An O atom (bonded to 3 In and 1 Zn; 2.86 Å from the defect) at interstitial H (charge -1; as H on metal; nearest metals Zn at 1.7 Å, In at 1.9 Å, In at 2.3 Å, In at 3.1 Å and In at 3.4 Å) in a-In-Zn-O (cation ratio In:Zn = 5:1) was studied in LAK on r2SCAN geometries (remark: such values missed their lab check; a learned potential made the glass; usually not the lowest form at this charge), where its quadrupole coupling C_Q of ¹⁷O equals 1.30 MHz.
Within LAK on r2SCAN geometries, an O atom (bonded to 2 Ga and 1 Zn; to 2 Ga and 2 Zn without the defect; 2.47 Å from the defect) at interstitial H (charge -1; as a hydroxyl; nearest metals Ga at 2.4 Å, Zn at 2.5 Å, Zn at 2.6 Å, Zn at 2.6 Å and Ga at 2.7 Å) in a-Ga-Zn-O (cation ratio Ga:Zn = 2:1) (remark: such values missed their lab check; a learned potential made the glass; metals trap two of the electrons; includes a lasting rearrangement of the glass) is found to have a quadrupole coupling C_Q of ¹⁷O of 3.93 MHz.